Ti4Co5Ni in No. 123 | RPBE (remark: doubtful) | density of states within about 0.2 eV of the Fermi level 1.059 states/eV per atom | largest spin moment on one atom 1.049 μB
WMoO6 in P4mm | DFT-r2SCAN | calculated band gap 0.46 eV
GaAl2Sb3 in Imm2, -1% uniaxial strain along [010] | DFT-PBE | hole mass (harmonic mean over directions) 0.109 m_e | energy relative to the unstrained cell 0.726 meV/atom | uniaxial stress, positive in tension -0.765 GPa
Cs2YAsSe in No. 187, +1.6% uniaxial strain along [11-20] | DFT-PBEsol | mean transverse strain -0.839 %
BiVC2 in No. 160 | PET-OMat-S+D3(BJ) (machine-learned potential) (remark: without LO-TO splitting) | highest zone-center phonon frequency 748 cm⁻¹
BaMn2SnO6 in No. 123 | DFT-PBEsol | formation energy -1.87 eV per atom
zinc-blende ZnSe, +3% biaxial strain in the (001) plane, other dimensions held | PW91 | calculated smallest direct gap 1.029 eV [experiment: unstrained ZnSe (F-43m): band gap = 2.7 eV (bulk)]
MgSn5O6 in No. 8 | MACE-MPA-0 (machine-learned potential) (remark: without LO-TO splitting) | highest zone-center phonon frequency 510 cm⁻¹
WMoSTe3 in No. 156 | DFT-r2SCAN | hole mass (harmonic mean over directions) 1.092 m_e
Ge2N2O in No. 36, +1.6% biaxial strain in the (001) plane, other dimensions held | GLLB-SC | calculated band gap 4.47 eV
GaAl2N3 in C222, at 5 GPa | LAK | mean electron effective mass 0.39 electron masses
Mg4SnS3Te2 in No. 107 | TPSS | calculated smallest direct gap 0.190 eV
SnO in No. 186 | rVV10 | density 5.413 g/cm³ | mean distance to the nearest neighbour 2.241 Å | lattice constant a 4.140 Å | lattice constant c 5.569 Å | shortest distance from Sn to another atom 2.241 Å [experiment: SnO (tetragonal, P4/nmm): density = 6.39 g/cm³]
RuCo2NiSi8 in No. 47, -0.75% biaxial strain in the (001) plane | DFT-r2SCAN | lattice constant a 3.725 Å | lattice constant b 5.523 Å | lattice constant c 7.625 Å | density 5.318 g/cm³ | mean distance to the nearest neighbour 2.310 Å | shortest distance from Ru to its first shell of neighbours 2.412 Å
Ge2InSb3Se8 in No. 21 | DFT-r2SCAN | density of states within about 0.4 eV of the Fermi level 0.211 states/eV per atom
InAl2BN4 in P3m1 | DFT (LDA) | volume 10.3 Å³ per atom